Calculated properties

crystal, symmetry, system, theory, remark, result
monoclinic ScClF2, C2/m, (100) face, r²SCAN+rVV10, -, IE (semilocal DFT) 8.57 eV; E_vac − E_CBM (semilocal DFT) 4.07 eV
orthorhombic AlGa2F7, Cmcm, (010) face, r²SCAN+rVV10, -, IE (semilocal DFT) 6.37 eV; E_vac − E_CBM (semilocal DFT) 2.12 eV
tetragonal Hf3Ba4O9F2, P4/nmm, "(001) face, against: CdTe", r²SCAN+rVV10, -, IE (semilocal DFT) 3.67 eV; E_vac − E_CBM (semilocal DFT) -0.14 eV
Bi2O(SeO3)(SeO4), P-1, (01-1) surface, r²SCAN+rVV10, -, IE (semilocal DFT) 6.85 eV; E_vac − E_CBM (semilocal DFT) 3.49 eV
Cs2HfI6, Fm-3m, (111) surface, r²SCAN+rVV10, -, IE (semilocal DFT) 5.70 eV; E_vac − E_CBM (semilocal DFT) 3.34 eV
monoclinic CASN, Cc, (010) face, r²SCAN, -, IE (semilocal DFT) 4.99 eV; E_vac − E_CBM (semilocal DFT) 1.17 eV
orthorhombic BaSi2O2N2, Pbcn, "(100) face, against: ZnO", r²SCAN, -, IE (semilocal DFT) 2.56 eV; E_vac − E_CBM (semilocal DFT) -0.96 eV
monoclinic Cd6S6HCl, P21/m, (001) face, r²SCAN+rVV10, -, IE (semilocal DFT) 6.12 eV; E_vac − E_CBM (semilocal DFT) 4.29 eV
monoclinic Ta2VO15As3, P2/c, (010) face, r²SCAN+rVV10, -, IE (semilocal DFT) 9.61 eV; E_vac − E_CBM (semilocal DFT) 7.31 eV
Li2SiSe3, Cmc21, "(100) surface, against: water", r²SCAN+rVV10, -, IE (semilocal DFT) 5.85 eV; E_vac − E_CBM (semilocal DFT) 3.15 eV
Pb2Hf2Ge11O30, P-31m, "(0001) surface, against: GaN", r²SCAN+rVV10, about 1.6 eV less on a face of like energy, IE (semilocal DFT) 9.85 eV; E_vac − E_CBM (semilocal DFT) 8.26 eV
Mg3Te2Se, Cc, "(010) surface, atoms: as cut, against: InP", r²SCAN+rVV10, -, "IE (semilocal DFT) 5.25 eV; E_vac − E_CBM (semilocal DFT) 2.31 eV; ΔE_c relative to InP without a hybrid functional 2.01 eV; VBO for holes coming from InP (non-hybrid DFT) -0.13 eV; barrier height min(Φ_e, Φ_h) from InP at the semi-local DFT level -0.13 eV"
orthorhombic HfLuCaBa3Li3O9, C2221, (110) face, r²SCAN, -, IE (semilocal DFT) 3.80 eV; E_vac − E_CBM (semilocal DFT) 0.38 eV
hexagonal RbFrS, P-62m, (11-20) face, r²SCAN+rVV10, -, IE (semilocal DFT) 2.21 eV; E_vac − E_CBM (semilocal DFT) 0.16 eV
rhombohedral Al2Ga2Ge3SiSe4, R3m, "(0001) face, against: TiO2", r²SCAN+rVV10, -, IE (semilocal DFT) 5.01 eV; E_vac − E_CBM (semilocal DFT) 4.05 eV
monoclinic AlGaTb2O6, P21/c, "(100) face, against: GaN", r²SCAN, 4f levels left out, IE (semilocal DFT) 6.84 eV; E_vac − E_CBM (semilocal DFT) 0.96 eV
rhombohedral Lu2YO4HSe, R-3m, (0001) face, r²SCAN+rVV10, -, IE (semilocal DFT) 2.05 eV; E_vac − E_CBM (semilocal DFT) -0.13 eV
rhombohedral BaRa4O5, R-3m, (01-114) face, r²SCAN+rVV10, -, IE (semilocal DFT) 3.15 eV; E_vac − E_CBM (semilocal DFT) 0.37 eV
triclinic Al5Cd4CsTe12, P1, (1-43) face, r²SCAN+rVV10, a learned potential puts a cut that couldn't be used 0.08 J/m² lower, IE (semilocal DFT) 5.56 eV; E_vac − E_CBM (semilocal DFT) 3.21 eV
GdLuGaAlO6, P-1, "(-112) surface, against: GaN", r²SCAN, about 0.3 eV less on a face of like energy, IE (semilocal DFT) 7.26 eV; E_vac − E_CBM (semilocal DFT) 2.07 eV
monoclinic WNb2Ag2O8F2, Pc, (100) face, r²SCAN, -, IE (semilocal DFT) 8.44 eV; E_vac − E_CBM (semilocal DFT) 6.63 eV
trigonal Al5Si4C4N5, P3m1, "(11-20) face, against: TiO2", r²SCAN+rVV10, -, IE (semilocal DFT) 4.56 eV; E_vac − E_CBM (semilocal DFT) 4.09 eV
Cs2Li2SeS, Pmma, (110) surface, r²SCAN, -, IE (semilocal DFT) 3.83 eV; E_vac − E_CBM (semilocal DFT) 0.92 eV
trigonal CsGaSe2O8, P-3, "(0001) face, against: Si", r²SCAN+rVV10, -, IE (semilocal DFT) 5.96 eV; E_vac − E_CBM (semilocal DFT) 1.93 eV